Calculated properties

crystal; symmetry; system; method; remark; result
Ir(111)-(2×2) with 0.25 ML of O in fcc sites; -; "C atom (in C14H17Ru; bonded to 3 H and C) of the adsorbed product of the step Ru(EtCp)2 → C14H17Ru* + H* (Ru(EtCp)2 dissociates at a C-H bond of an ethyl's CH3), 0.98 nm⁻² coverage"; r²SCAN ΔSCF on r²SCAN+rVV10 geometries; "its lab check passed, but had no case like this; the product may have lower forms"; C 1s core-electron binding energy (CEBE) from EF on a scale anchored to one measured line 284.18 eV
monoclinic (P21/c) HfO2 with Ca on 6.25% of the cation sites and Mo on 6.25% of the cation sites; -; stress-free, one quasi-random Hf28Ca2Mo2O64 cell; HSE06 on r²SCAN+rVV10 geometries; not checked against measurements; computed bandgap (counting any defect levels) 3.00 eV
8-formula-unit SrTiO3 perovskite supercell with 4 Ba substituted for Sr; -; one quasi-random cell, (001) film at -2% biaxial strain, space group P42mc; DFT (LDA); "not checked against measurements; for one orientation of the dopants"; computed bandgap 1.89 eV
gaseous SnF2Cl; -; name: chlorodifluorotin; PBE0-D3(BJ)//ωB97X-D3(BJ); not checked against measurements; "vertical ionization energy 10.53 eV; ionization energy (adiabatic) 9.55 eV; vertical electron affinity (VEA) 3.34 eV; EA (adiabatic) 4.01 eV; VDE of the anion 4.46 eV"
layered hexagonal (flat-constrained) GaN anion-doped with O on 6.25% of anion sites and charge-compensated by vacancies on 2.08% of cation sites; -; no applied stress or strain, modeled with a Ga47N45O3 cell; r²SCAN+rVV10; -; "effective coordination of Ga atoms 3.6; mean interatomic distance from Ga to its bonded neighbors 1.937 angstrom; effective coordination of N atoms 3.5; mean interatomic distance from N to its bonded neighbors 1.937 angstrom; effective coordination of O atoms 2.8; mean interatomic distance from O to its bonded neighbors 1.937 angstrom"
gas-phase reaction B(OEt)3 + H2O → B(OH)(OEt)2 + EtOH; -; -; CCSD(T)//PBE0-D3(BJ); not checked against measurements; ΔrH(298 K) 8.7 kJ/mol
interstitial H in the near-interface region of a pseudomorphic Al0.25Ga0.75N/GaN(0001) heterostructure; -; 2.7 Å into the GaN from interface 1, the Ga face, (0001), of GaN against Al0.25Ga0.75N, bonded to 1 Ga + 1 N at charge +1, bonded to 3 Ga at charge -1; hybrid DFT (HSE06); "one site in one model; one charge is only metastable; this method missed its lab check; includes rebonding"; "vertical charge transition level above the GaN VBM (charge 0 → +1) 0.04 eV; lattice relaxation energy following the vertical 0 → +1 transition 3.66 eV; offset ΔQ of the potential energy minima in the configuration coordinate diagram, +1/0 6.9 amu^½ Å"
pristine W(110); -; "F atom (bonded to 3 W of the surface; one of 2 alike) of reacted ClF3 (split into Cl (on W) and 3 × F (on W)), 0.88 nm⁻² coverage"; r²SCAN on r²SCAN+rVV10 geometries; other products may be lower; "F Bader charge (ground state) -0.74 e; Q_Bader of F (final state, incl. core-hole charge) -0.08 e; adsorbate's uptake of Bader electrons in response to core ionisation (overstates the charge transfer) 0.37; peak-to-peak variation of the initial-state fluorine 1s shift among like atoms 0.17 eV"
a-MoO3 surface (4.1 OH nm⁻²) representing the native oxide of molybdenum; -; "MoO2Cl2 adsorbed on a full inhibitor layer of butanethiol (bound by BuSH + OH* → C4H9S* + H2O; 4.1 per nm²), less one molecule per cell,, 1.46 nm² supercell"; HSE06-D3(BJ)//r²SCAN+rVV10; "not checked against measurements; one patch of a glass that a learned potential made"; non-dissociative adsorption energy (negative if bound) -1.04 eV
an isolated pair of neutral Zr and I atoms; -; lowest electronic state found, spin-unrestricted; scalar-relativistic ωB97M-V; unlike r2SCAN's; "N↑ − N↓ at 1.6 Å separation 1; N↑ − N↓ at 2.4 Å separation 1"
amorphous oxide with a metal composition of In:Ga:Zn = 4:1:1; -; "O atom (bonded to 3 In and 1 Zn; 2.82 Å from the defect) at an O vacancy holding two H (charge 0; as two H on metals; the missing O was bonded to 2 In, 1 Ga and 1 Zn; nearest metals Ga at 2.0 Å, In at 2.4 Å, Zn at 2.4 Å, In at 2.5 Å and In at 3.2 Å)"; HSE06 on r²SCAN geometries; "such values missed their lab check; a learned potential made the glass"; ¹⁷O NMR quadrupolar coupling parameter C_Q 2.35 MHz
α-quartz silica; P3221; C substituting for Si adjacent to an interstitial Li atom, charge state -1; DFT (r2SCAN); such values missed their lab check; "initial-state O 1s core-level binding energy shift relative to the pristine crystal for an atom 1.6 Å from the defect center -3.50 eV; initial-state O 1s core-level binding energy shift relative to the pristine crystal for an atom 1.7 Å from the defect center -0.25 eV; initial-state O 1s core-level binding energy shift relative to the pristine crystal for an atom 1.8 Å from the defect center -0.28 eV; initial-state O 1s core-level binding energy shift relative to the pristine crystal for an atom 2.1 Å from the defect center -3.73 eV; initial-state Si 2p core-level binding energy shift relative to the pristine crystal for an atom 2.9 Å from the defect center -2.10 eV; initial-state Si 2p core-level binding energy shift relative to the pristine crystal for an atom 3.1 Å from the defect center -0.62 eV"
gas-phase reaction HfCpCl3 + cyclo[OSiH2OSiH2OSiH2OSiH2] → Hf(OSiH2OSiH2OSiH2OSiH2Cl)CpCl2; -; "second reactant: a molecular model of a siloxane ring of four Si; surface modeled: silica"; ωB97X-D3(BJ); -; "partial charge on the product's hafnium atom (Hirshfeld scheme) 0.64 e; Hirshfeld charge of the reaction-site Si atom in the product 0.43 e"
Al2CuMg; Cmcm; -; DFT (r2SCAN); not checked against measurements; "ballistic conductance per unit area across the (111) plane 0.653 ×10¹⁵ S/m²; mean ballistic G/A, averaged over all planes 0.618 ×10¹⁵ S/m²"
antiparallel bilayer of boron phosphide on MoS2 sliding from AbA Ba to AbA Cb stacking; -; stacking listed bottom to top, anions in uppercase, layers strained to a common in-plane lattice constant; optB86b-vdW; "not checked against measurements; sensitive to the choice of valence shells"; "interlayer binding energy (in AbA Cb stacking) 25.49 meV/Å²; sliding barrier (out of AbA Cb stacking) 28.65 meV per unit cell; sliding barrier per area (out of AbA Cb stacking) 3.257 meV/Å²; sliding barrier (out of AbA Ba stacking) 0.31 meV per unit cell; peak interlayer shear stress (out of AbA Cb stacking) 601 MPa"
aluminum nitride; -; interstitial O atom, charge -1, spin 1/2, about Cs symmetry, nucleus: Al with 4 N at 1.84 to 1.89 Å, 3.68 Å from the atom with the most spin, mean of 2 alike; DD-PBE0 on HSE06 geometries; this charge is never the stable one; "²⁷Al nuclear quadrupole coupling constant (NQCC) -2.59 MHz; N↑ − N↓ in the atom's Voronoi cell 0.006 electrons"